amorphous multicomponent oxide with In, Ga and Zn cations in a mole ratio of 1:3:6, O atom (bonded to 1 In, 1 Ga and 2 Zn; 2.76 Å from the defect) at an O vacancy holding two H (charge +2; as one H on metal and a hydroxyl; the missing O was bonded to 1 Ga and 3 Zn; nearest metals Ga at 1.6 Å, Zn at 2.1 Å, Zn at 2.1 Å, Zn at 2.6 Å and In at 3.4 Å) | HSE06 on r²SCAN geometries (remark: such values missed their lab check; a learned potential made the glass) | electric quadrupole coupling constant C_Q of the O-17 nucleus -3.19 MHz
Au(111) (clean surface), ordered monolayer of the phosphonic acid C11H25O4P (R-PO(OH)2 → RPO3H* + ½ H2, R = 11-hydroxyundecyl), coverage 3.43 molecules nm⁻², 1 per surface cell | optB88-vdW on rev-vdW-DF2 geometries (remark: this kind of calculation missed its lab check; such changes were mostly too negative; noisy by about 0.05 eV; without the herringbone reconstruction) | work function difference (coated minus uncoated) 0.13 eV